Simulation summary

crystal & space group & case & functional & calculated band gap [eV] \\
\hline
HfMoS$_8$Sn$_2$ & C2/m, #12 & -0.8% biaxial strain in the (001) plane & PBEsol+DMFT & 0.0 \\